Simulation summary

tetragonal NiAlCrO4 [P41]; r2SCAN+U; specific heat capacity at constant volume cV (T = 298 K): 0.606 J g⁻¹ K⁻¹